Nb2W2S7Se (P3m1, trigonal), -3% uniaxial strain along [1-100] by PBE+D3(BJ) -> cell volume per atom 17.9 Å³ per atom
BaGdSi4 (Immm, orthorhombic), +2% biaxial strain in the (010) plane, other dimensions held by SevenNet-0 (machine-learned potential) (remark: doubtful: it relaxed to a cell whose proportions differ from the given one's by over 8%) -> strain energy per atom 7.359 meV atom⁻¹, average in-plane stress (σxx + σyy)/2 (tensile > 0) 2.490 GPa
CoNiGeSi (Pm) by PET-OMat-S (machine-learned potential) (remark: without LO-TO splitting) -> highest-frequency Γ mode without LO–TO splitting 388 1/cm
Ta8C5 (R-3m, rhombohedral) by AM05 -> density of electronic states g(E) within roughly 0.4 eV on either side of the Fermi level 0.427 states/eV per atom